Calculated properties

* Hf4ZnC3Br(0 0 1) surface in P21/m: r²SCAN vacuum work function 3.57 eV
* RuGe in Pm-3m, (110) surface: r²SCAN vacuum work function 4.83 eV